Computed values

When Zn3Se2S (Cc) is calculated with r2SCAN (remark: signs depend on the cell's orientation), the r23 Pockels coefficient is -1.27 pm/V, the r13 Pockels coefficient is -1.26 pm/V, the r31 Pockels coefficient is 0.02 pm/V and the r53 Pockels coefficient is 0.00 pm/V.
We ran r2SCAN on BeSeO3·H2O (P2_12_12_1) (remark: signs depend on the cell's orientation) and found that its r63 Pockels coefficient is 0.38 pm/V, its r52 Pockels coefficient is 0.31 pm/V and its r41 Pockels coefficient is -0.06 pm/V.
When stannite CuZn2InS4 is calculated with r2SCAN (remark: signs depend on the cell's orientation), the r63 Pockels coefficient is -1.80 pm/V and the r41 Pockels coefficient is -1.18 pm/V.
We ran r²SCAN and r²SCAN+rVV10 on Cu2Ga2Te3S (C2) (remark: signs depend on the cell's orientation) and found that its r61 Pockels coefficient is 2.67 pm/V and its r22 Pockels coefficient is -0.83 pm/V.
When TlVO2(SO4)·3H2O (P2_1) is calculated with r2SCAN (remark: signs depend on the cell's orientation), the r63 Pockels coefficient is 1.20 pm/V and the r52 Pockels coefficient is 1.00 pm/V.
When half-Heusler HfRhSb is calculated with r2SCAN (remark: signs depend on the cell's orientation), the r41 Pockels coefficient is 0.30 pm/V.
We ran r2SCAN on Ca5NbN5 (Cm) (remark: signs depend on the cell's orientation) and found that its r23 Pockels coefficient is -1.13 pm/V, its r42 Pockels coefficient is -1.12 pm/V, its r21 Pockels coefficient is 0.47 pm/V and its r62 Pockels coefficient is -0.36 pm/V.
When chalcopyrite cadmium silicon arsenide is calculated with r2SCAN (remark: signs depend on the cell's orientation), the r63 Pockels coefficient is -3.88 pm/V and the r41 Pockels coefficient is -3.61 pm/V.
When Ga2AlAsSe3 (Cm) is calculated with r²SCAN and r²SCAN+rVV10 (remark: signs depend on the cell's orientation), the r42 Pockels coefficient is 2.39 pm/V, the r23 Pockels coefficient is 2.21 pm/V, the r31 Pockels coefficient is 2.01 pm/V, the r53 Pockels coefficient is 1.83 pm/V, the r11 Pockels coefficient is -1.14 pm/V and the r33 Pockels coefficient is -1.09 pm/V.
We ran r2SCAN on Al2GeSe (I-42d) (remark: signs depend on the cell's orientation) and found that its r63 Pockels coefficient is 2.35 pm/V and its r41 Pockels coefficient is 2.02 pm/V.
When BaAg2GeS4 (I222) is calculated with r2SCAN (remark: signs depend on the cell's orientation), the r52 Pockels coefficient is 4.41 pm/V, the r41 Pockels coefficient is 4.24 pm/V and the r63 Pockels coefficient is 2.49 pm/V.
We ran r2SCAN on TlBe2(BO3)F2 (R32) (remark: signs depend on the cell's orientation) and found that its r11 Pockels coefficient is -0.54 pm/V and its r41 Pockels coefficient is 0.13 pm/V.
When Ca2MgAs2 (Cmc21) is calculated with r²SCAN and r²SCAN+rVV10 (remark: signs depend on the cell's orientation), the r23 Pockels coefficient is 1.72 pm/V, the r42 Pockels coefficient is 1.09 pm/V, the r13 Pockels coefficient is 0.51 pm/V, the r51 Pockels coefficient is -0.45 pm/V and the r33 Pockels coefficient is 0.32 pm/V.
When La4As2O4S5 (P1) is calculated with r2SCAN (remark: signs depend on the cell's orientation), the r33 Pockels coefficient is -1.33 pm/V, the r21 Pockels coefficient is 1.09 pm/V, the r43 Pockels coefficient is 1.05 pm/V, the r32 Pockels coefficient is 0.71 pm/V, the r12 Pockels coefficient is -0.58 pm/V and the r61 Pockels coefficient is 0.40 pm/V.
When Bi10Mo3O24 (C2) is calculated with r2SCAN (remark: signs depend on the cell's orientation), the r22 Pockels coefficient is 1.90 pm/V, the r43 Pockels coefficient is -1.19 pm/V, the r12 Pockels coefficient is 1.00 pm/V, the r63 Pockels coefficient is -0.89 pm/V, the r61 Pockels coefficient is 0.65 pm/V and the r52 Pockels coefficient is -0.47 pm/V.
We ran r2SCAN on AgCu2VSe4 (P-42m) (remark: signs depend on the cell's orientation) and found that its r63 Pockels coefficient is -0.25 pm/V and its r41 Pockels coefficient is -0.08 pm/V.
We ran r2SCAN on Sr6Y2Al4O15 (C2) (remark: signs depend on the cell's orientation) and found that its r22 Pockels coefficient is 1.94 pm/V, its r41 Pockels coefficient is 0.45 pm/V, its r32 Pockels coefficient is -0.43 pm/V, its r61 Pockels coefficient is -0.38 pm/V, its r12 Pockels coefficient is 0.32 pm/V and its r52 Pockels coefficient is -0.16 pm/V.
When 27R-silicon carbide (R3m) is calculated with r2SCAN (remark: signs depend on the cell's orientation), the r51 Pockels coefficient is 0.27 pm/V, the r13 Pockels coefficient is 0.26 pm/V, the r33 Pockels coefficient is -0.11 pm/V and the r22 Pockels coefficient is -0.05 pm/V.
We ran r²SCAN and r²SCAN+rVV10 on Cs3BiO3 (P2_13) (remark: signs depend on the cell's orientation) and found that its r41 Pockels coefficient is -0.23 pm/V.
When Ge2B2O5 (P1) is calculated with r2SCAN (remark: signs depend on the cell's orientation), the r61 Pockels coefficient is 0.09 pm/V, the r41 Pockels coefficient is 0.08 pm/V, the r62 Pockels coefficient is 0.07 pm/V, the r22 Pockels coefficient is 0.04 pm/V, the r63 Pockels coefficient is -0.04 pm/V and the r31 Pockels coefficient is -0.03 pm/V.
We ran r2SCAN on half-Heusler niobium iron antimonide (remark: signs depend on the cell's orientation) and found that its r41 Pockels coefficient is -2.09 pm/V.
We ran r2SCAN on Sr3Ga3Ge2TaO14 (P321) (remark: signs depend on the cell's orientation) and found that its r11 Pockels coefficient is 0.66 pm/V and its r41 Pockels coefficient is 0.25 pm/V.
When LuY7O12 (I2_12_12_1) is calculated with r2SCAN (remark: signs depend on the cell's orientation), the r52 Pockels coefficient is -0.15 pm/V, the r63 Pockels coefficient is -0.09 pm/V and the r41 Pockels coefficient is -0.07 pm/V.
We ran r²SCAN and r²SCAN+rVV10 on NbSeO5 (P1) (remark: signs depend on the cell's orientation) and found that its r33 Pockels coefficient is 14.0 pm/V, its r53 Pockels coefficient is 12.2 pm/V, its r43 Pockels coefficient is 9.56 pm/V, its r22 Pockels coefficient is 9.38 pm/V, its r32 Pockels coefficient is 8.41 pm/V and its r31 Pockels coefficient is 8.02 pm/V.